compound, case, functional, remark, quadrupole coupling C_Q of ⁶⁷Zn [MHz]
a-InGaZnO4, "Zn atom (bonded to 5 O; 3.85 Å from the defect) at interstitial H (charge -1; as H on metal; nearest metals Zn at 1.8 Å, In at 2.0 Å, Ga at 2.8 Å, Ga at 3.1 Å and In at 3.2 Å)", HSE06 on r2SCAN geometries, such values missed their lab check; a learned potential made the glass; usually not the lowest form at this charge, 23.3